First-principles data

| Crystal | Space group | Case | Functional | Remark | Result |
|---|---|---|---|---|---|
| AuCuSb | F-43m | cell parameters taken from AuSnSb | LDA | - | average DOS within approximately ±0.2 eV of the Fermi level 0.424 states/eV per atom; average band velocity magnitude at EF 7.853 10⁵ m/s |
| HfZr3Zn2 | P4mm | - | PET-OMat-S (machine-learned potential) | - | elastic constant C44 66.15 GPa; Poisson's ratio (Hill) 0.317; longitudinal acoustic velocity (polycrystalline average) 4.308 km/s; polycrystalline shear wave velocity 2.229 km/s; θD from the mean sound velocity 272.1 K |
| AlZrZn2 | P4/mmm | - | PBEsol | - | lowest zone-center optical phonon frequency (negative if imaginary) 131.0 cm⁻¹ |
| LiTiRhSn | F-43m | - | TASK | - | electron effective mass 0.85 m0 |
| MgTa2O6 (magnesium tantalate) | C2/m | - | N12 | doubtful | hole effective mass mh* harmonically averaged over directions 2.987 m0 |
| SrAg2Se2 | P-3m1 | cell parameters taken from SrAg2S2 | HSE06 | - | theoretical direct band gap 1.660 eV |
| Ni2GeSi | Pmc21 | - | r2SCAN | - | average DOS within approximately ±0.2 eV of the Fermi level 0.252 states/eV per atom |
| RhRu | Pm-3m | - | rVV10 | doubtful; without LO-TO splitting | top zone-centre optical mode 163 cm⁻¹ |
| ScNiCu | Imma | - | HSE06 | doubtful: it includes the strain energy of another functional's geometry | formation enthalpy -0.31 eV atom⁻¹ |
| Na2InSbI6 | R3 | - | HSE06 | - | theoretical Eg 1.88 eV |
| Ti3W2Ru | P4/mmm | - | r2SCAN | - | phonon-limited basal-plane resistivity at 300 K 22.35 micro-ohm cm; 300 K lattice-scattering resistivity along c 41.50 micro-ohm cm; electron-phonon coupling constant λ 1.030; mean free path le of conduction electrons at 300 K 2.953 nm |
| ZnIn3PSe4 | P1 | - | BEEF-vdW | - | formation enthalpy -0.52 eV atom⁻¹ |